DFT results

formula  symmetry  system  theory  minimum O-Ir distance [Å]  O off-site displacement [Å]
iridium  #225  Si_Ir–O_Ir pair (with O off-center), cell with 108 lattice sites, actual separation 4.53 Å, nominal site separation 3.85 Å, no bridging host atom, O 3-fold coordinated to Ir  r2SCAN  2.00  1.11